Sc5Zn4Al [P4/mmm], (110) surface, 9.3 Å film
functional: r2SCAN meta-GGA
average DOS within approximately ±0.2 eV of the Fermi level: 1.082 states/eV per atom

Zr<sub>4</sub>In<sub>2</sub>N [I4<sub>1</sub>/amd], (001) face, film thickness 13.8 Å
functional: HSE06 hybrid DFT
average DOS within approximately ±0.2 eV of the Fermi level: 0.549 states/eV per atom

LaScPt<sub>2</sub>Ge<sub>2</sub> [P-3m1], (11-20) face, film thickness 8.7 Å
functional: GGA-PBEsol
average DOS within approximately ±0.2 eV of the Fermi level: 0.572 states/eV per atom

CaPt2GeSi [P4/nmm], (100) surface, 12.7 Å film
functional: r2SCAN+SOC
average DOS within approximately ±0.2 eV of the Fermi level: 0.336 states/eV per atom

PdIn<sub>4</sub> [P4/nbm], (101) face, film thickness 8.5 Å
functional: GGA-PBEsol
average DOS within approximately ±0.2 eV of the Fermi level: 0.489 states/eV per atom

Pt (platinum) [Fm-3m]
functional: BEEF-vdW
average DOS within approximately ±0.2 eV of the Fermi level: 1.970 states/eV per atom
average band velocity magnitude at E<sub>F</sub>: 3.831 10⁵ m/s

TiNb<sub>3</sub>Ga<sub>2</sub> [Cmmm], (010) face, film thickness 13.0 Å
functional: GGA-PBEsol
average DOS within approximately ±0.2 eV of the Fermi level: 0.996 states/eV per atom

NbTe3 [Cmcm], sheet, 2 layers
functional: r2SCAN meta-GGA
average DOS within approximately ±0.2 eV of the Fermi level: 0.414 states/eV per atom

RuNiCuAl<sub>2</sub> [I4mm], (110) face, film thickness 4.2 Å
functional: AM05
average DOS within approximately ±0.2 eV of the Fermi level: 0.947 states/eV per atom

La<sub>4</sub>Au<sub>2</sub>Ag<sub>3</sub> [P-3m1], (11-20) face, film thickness 10.2 Å
functional: MS-PBEl
average DOS within approximately ±0.2 eV of the Fermi level: 0.940 states/eV per atom

MgPt2In [I4/mmm], (100) surface, 4.2 Å film
functional: GGA-PBEsol
remark: doubtful
average DOS within approximately ±0.2 eV of the Fermi level: 0.433 states/eV per atom

ZrNbMn<sub>2</sub> [Fm-3m], (110) face, film thickness 4.4 Å
functional: HSE06 hybrid DFT
average DOS within approximately ±0.2 eV of the Fermi level: 0.645 states/eV per atom
spin polarization ratio near the Fermi energy: -14.40 %
highest spin moment of any atom: 3.716 Bohr magnetons

Y4ScS4 [I4/m], (101) surface, 9.1 Å film
functional: r2SCAN meta-GGA
average DOS within approximately ±0.2 eV of the Fermi level: 0.640 states/eV per atom

YScAs [P4/nmm], (100) face, film thickness 10.2 Å
functional: r2SCAN meta-GGA
average DOS within approximately ±0.2 eV of the Fermi level: 0.992 states/eV per atom

ordered LaP<sub>0.8</sub>Sb<sub>0.2</sub> [C2/m]
functional: vdW-DF-cx
average DOS within approximately ±0.2 eV of the Fermi level: 0.154 states/eV per atom

LaPdGe<sub>2</sub>, slab model of the (001) surface, approximately 9 Å thick, with Lu on the outermost La sites
functional: GGA-PBEsol
average DOS within approximately ±0.2 eV of the Fermi level: 0.528 states/eV per atom

Cu<sub>3</sub>Ge (tricopper germanide) [I4/mmm], (100) face, film thickness 11.0 Å
functional: r2SCAN meta-GGA
remark: doubtful
average DOS within approximately ±0.2 eV of the Fermi level: 0.278 states/eV per atom

V4AlC2P [P-6m2], (11-20) surface, 7.4 Å film
functional: HSE06 hybrid DFT
average DOS within approximately ±0.2 eV of the Fermi level: 0.391 states/eV per atom

FeB<sub>4</sub> (iron tetraboride) [P6<sub>3</sub>/mmc], (10-10) face, film thickness 7.4 Å
functional: HSE06 hybrid DFT
average DOS within approximately ±0.2 eV of the Fermi level: 0.135 states/eV per atom
spin polarization ratio near the Fermi energy: 8.02 %
highest spin moment of any atom: 2.497 Bohr magnetons

PuB<sub>12</sub> (plutonium dodecaboride) [Fm-3m], (001) face, film thickness 3.7 Å
functional: GGA-PBEsol
average DOS within approximately ±0.2 eV of the Fermi level: 0.619 states/eV per atom
spin polarization ratio near the Fermi energy: 44.49 %
highest spin moment of any atom: 4.456 Bohr magnetons

Ni<sub>2</sub>CuAl<sub>5</sub> [R3m], (11-20) face, film thickness 6.9 Å
functional: OFR2
average DOS within approximately ±0.2 eV of the Fermi level: 0.560 states/eV per atom

Cr<sub>3</sub>CN [Cmcm]
functional: DFT-LDA
average DOS within approximately ±0.2 eV of the Fermi level: 0.917 states/eV per atom

ScHfIrCo [F-43m], (110) face, film thickness 9.0 Å
functional: BEEF-vdW
average DOS within approximately ±0.2 eV of the Fermi level: 0.668 states/eV per atom
spin polarization ratio near the Fermi energy: -9.78 %
highest spin moment of any atom: 0.485 Bohr magnetons

SrPd2Au4 [I4/mmm], (100) surface, 10.4 Å film
functional: GGA-PBEsol
average DOS within approximately ±0.2 eV of the Fermi level: 0.416 states/eV per atom